1. (10-11)-oriented Ni8Ta5 surface [#166], 8.1 Å film: r2SCAN+rVV10 surface energy 3.04 J/m2
2. Zn5MgS5Te [#156]: HSE06 lattice parameter a 3.948 Å, length of lattice vector c 19.43 Å
3. V2CaO5 [#11], Cl dopant on an O site (Cl_{O}) (next to 3 V), 1 in 20: MS-B86bl net magnetic moment of the simulation cell (spin only) 0.995 μ_B, maximum local spin moment 1.698 μ_B
4. HfAg2RbCsSe4 [#3], Bi dopant on a Hf site (Bi_{Hf}), 1 in 4: r2SCAN calculated largest eigenvalue gap in the neighborhood of the Fermi level 1.815 eV, calculated energy of the lowest unoccupied state relative to the highest occupied state 0.290 eV
5. InSc2N3 [#15]: r2SCAN lattice parameter a 5.568 Å, unit-cell edge length b 9.658 Å, length of lattice vector c 5.592 Å
6. Cs2RuCl6 [Fm-3m], Rb substituting for Cs, 1 in 8: M06-SX calculated energy of the lowest unoccupied state relative to the highest occupied state 2.157 eV, net magnetic moment of the simulation cell (spin only) 8 μ_B, maximum local spin moment 1.702 μ_B
7. B2 RuHf [#221]: rev-vdW-DF2 DOS within ~0.2 eV of E_F 0.242 states/eV per atom, average v_F 6.909 10⁵ m/s
8. (11-20)-oriented Cu2Ni3Co surface [#156], 7.4 Å film: HSE06 magnetic moment 0.78 μ_B/atom
9. Sn4Ge3Si5 [#6], Bi dopant on a Sn site (Bi_{Sn}) (next to 2 Si and 2 Sn), 1 in 8: PET-OMat-S (machine-learned potential) substitutional energy 0.69 eV
10. NbHf2C3 [#164], Sc dopant on a Nb site (Sc_{Nb}), 1 in 4: LDA (remark: doubtful: it includes the strain energy of another functional's geometry) substitutional energy -0.31 eV
11. ZnCu2GeTe4 [#121], As dopant on a Cu site (As_{Cu}), 1 in 8: r2SCAN (remark: doubtful) substitutional energy 2.38 eV
12. Ge7Si2C3 [#8], neutral Si-on-Ge antisite defect (Si_{Ge}) (site 4 of 7), 36-atom cell: r2SCAN DOS within ~0.4 eV of E_F 0.049 states/eV per atom